zinc-blende GaP [F-43m], Cd on Ga's site next to a vacancy of Ga, charge -2, atom: P with 2 Ga at 2.39 to 2.40 Å, 1 P at 2.45 Å and 1 Cd at 2.76 Å, 1.7 Å from the defect
functional: r²SCAN ΔSCF
remark: such values missed their lab check, which had only other elements; one k-point can split like atoms by about 0.3 eV
initial-state contribution to the P 2p core-level shift relative to the perfect crystal: -0.07 eV